Computed values

non-crystalline In-Zn oxide of metal composition In:Zn = 1:2, Zn atom (bonded to 4 O; 3.52 Å from the defect) at interstitial H (charge -1; as H on metal; nearest metals Zn at 1.7 Å, Zn at 1.7 Å, Zn at 2.6 Å, Zn at 2.7 Å and Zn at 2.9 Å) by LAK on r2SCAN geometries (remark: such values missed their lab check; a learned potential made the glass; usually not the lowest form at this charge; includes a lasting rearrangement of the glass) → quadrupole coupling C_Q of ⁶⁷Zn 25.4 MHz
amorphous Ga-Zn oxide (Ga:Zn = 1:2), Zn atom (neighbours O at 1.84, 1.87 and 1.92 Å; nearest metal Zn at 2.98 Å; 2.12 Å from the defect) at an O vacancy (charge +2; the missing O was bonded to 4 Zn; nearest metals Zn at 1.9 Å, Zn at 2.1 Å, Zn at 2.4 Å, Zn at 3.0 Å and Zn at 3.3 Å) by LAK on r2SCAN geometries (remark: such values missed their lab check; a learned potential made the glass) → quadrupole coupling C_Q of ⁶⁷Zn 56.1 MHz, field-gradient asymmetry η 0.46
amorphous Ga-Zn oxide (Ga:Zn = 1:5), Zn atom (bonded to 5 O; 3.52 Å from the defect) at interstitial H (charge +1; as a hydroxyl; nearest metals Zn at 2.4 Å, Zn at 2.5 Å, Zn at 2.6 Å, Zn at 2.8 Å and Zn at 2.8 Å) by LAK on r2SCAN geometries (remark: such values missed their lab check; a learned potential made the glass) → quadrupole coupling C_Q of ⁶⁷Zn -11.9 MHz
non-crystalline In-Zn oxide of metal composition In:Zn = 1:3, Zn atom (bonded to 4 O; 3.72 Å from the defect) at interstitial H (charge -1; as H on metal; nearest metals Zn at 1.6 Å, Zn at 1.9 Å, In at 2.2 Å, Zn at 3.0 Å and Zn at 3.1 Å) by HSE06 on r2SCAN geometries (remark: such values missed their lab check; a learned potential made the glass; usually not the lowest form at this charge) → quadrupole coupling C_Q of ⁶⁷Zn 24.7 MHz